| crystal | symmetry | system | functional | remark | hafnium-177 hyperfine interaction tensor eigenvalue closest to zero [MHz] | ¹⁷⁷Hf HFC principal value A_ii (second largest in magnitude) [MHz] | ¹⁷⁷Hf A-tensor eigenvalue of largest magnitude [MHz] |
|---|---|---|---|---|---|---|---|
| monoclinic hafnium oxide | P21/c, monoclinic | Sn_Hf–Li_i center, charge 0, spin 1/2, about C1 symmetry, nucleus: Hf with 7 O at 2.03 to 2.27 Å, 3.94 Å from the atom with the most spin | HSE06 | this charge is never the stable one; the isotropic part lacks core polarization | 9.27 | 9.91 | 12.0 |